Task: estimate the DFT (PBEsol) result for CPb4Si3 (space group P3m1).
Answer: DOS within ~0.2 eV of EF 0.281 states/eV per atom

Task: estimate the DFT (PBEsol) result for Ag2AlBC2 (space group P-6m2) (on the lattice of Na2AlBC2).
Answer: DOS within ~0.2 eV of EF 0.255 states/eV per atom

Task: estimate the DFT (PBE) result for Ta2TiC3 (space group P-3m1) (remark: doubtful: the average over energy may be far from the value at the Fermi level itself, and can even change the other way).
Answer: DOS within ~0.2 eV of EF 0.324 states/eV per atom

Task: estimate the r2SCAN meta-GGA result for AgCuIn2 (space group P-6m2).
Answer: DOS within ~0.2 eV of EF 0.325 states/eV per atom and average Fermi velocity 10.36 10⁵ m/s

Q: What does r2SCAN meta-GGA give for C2TaV (space group P4/mmm)?
A: The DOS within ~0.2 eV of EF is 0.481 states/eV per atom and the average Fermi velocity is 5.417 10⁵ m/s.

Q: What does DFT (PBE) give for δ-tungsten mononitride (space group P-6m2)?
A: The DOS within ~0.2 eV of EF is 0.520 states/eV per atom and the average Fermi velocity is 6.973 10⁵ m/s.

Q: What does DFT-LDA give for WNbS4 (space group P-6m2) (on the lattice of WReS4)?
A: The DOS within ~0.2 eV of EF is 0.411 states/eV per atom.

Q: What does DFT-LDA give for AgAl2CuSc4 (space group P4/mmm) (+2% biaxial strain in the (001) plane, other dimensions held)?
A: The DOS within ~0.2 eV of EF is 0.865 states/eV per atom, the strain energy Es is 8.202 meV/atom and the average in-plane normal stress (+ tensile, − compressive) is 3.620 GPa.